{"formula": "monoclinic Mo2S2SeTe", "sg": "Pm, no. 6", "case": "nanosheet, 3 ML", "xc": "r²SCAN+D3(BJ)", "remark": "doubtful: the gap is so narrow that the bands may be inverted", "hole mass (harmonic mean over directions) [m_e]": 2.940}
{"formula": "ZnHg2SeTe2", "sg": "C2", "xc": "DFT (PBEsol)", "remark": "doubtful: it relaxed to a cell whose proportions differ from the given one's by over 8%", "hole mass (harmonic mean over directions) [m_e]": 0.493}
{"formula": "cubic niobium cobalt silicide (NbCoSi)", "sg": "F-43m, no. 216", "xc": "revTPSS", "hole mass (harmonic mean over directions) [m_e]": 0.573}
{"formula": "tetragonal beryllium sodium tin selenide (BeNa2SnSe4)", "sg": "I-42m, no. 121", "xc": "r2SCAN meta-GGA", "hole mass (harmonic mean over directions) [m_e]": 1.023}